crystal, space group, system, theory, remark, result
TaPt9Cu2, P4/mmm, -, r2SCAN+SOC, -, average DOS within approximately ±0.4 eV of the Fermi level 0.820 states/eV per atom
Ga₃In₃SeTe₅, "Cm, No. 8", "sheet, 2 layers thick", PET-OMAD-S+D3(BJ) (machine-learned potential), -, cleavage energy 0.53 J m-2
C₇Hf₆Nb, "R3̄m, No. 166", "neutral Hf vacancy (V_Hf) (site 3 of 3), pure-element reservoirs, 42-atom supercell", r²SCAN, -, formation energy E_f 9.94 eV
AuCsPRb, "P2₁/m, No. 11", "S replacing P (S_P), sublattice concentration 1/8", r²SCAN, -, "cell parameter a 6.380 Å; lattice constant b 6.447 Å; unit cell dimension c 6.752 Å; doped-site bond distance d_avg, averaged over the 2 nearest neighbours 2.546 Å; volume change per atom -1.287 %"
(112̄0) CN₂NbTa₂ surface, "P3m1, No. 156", film thickness 4.4 Å, r²SCAN, -, calculated bandgap energy 0.00 eV
(112̄0) AlS₂Sn surface, "R3̄m, No. 166", film thickness 8.6 Å, BLYP, doubtful: it includes the strain energy of another functional's geometry, surface energy σ 0.19 J m-2
As₃N₄O₄Sb, "P1, No. 1", -, mBJ, -, direction-averaged hole mass m_h (harmonic mean) 2.946 m_e
Mg₂O₈Sn₃, "C2/m, No. 12", -, r²SCAN, -, average electron effective mass 0.32 m_e